DFT results

Within r2SCAN+rVV10, the reaction EtOH → C2H5O* + H* (by C-H scission; EtOH = ethanol) on bare Ru(0001) (1.01 nm² cell) (remark: not checked against measurements) is found to have an E(adsorbed products) − E(separated reactants) of -1.32 eV.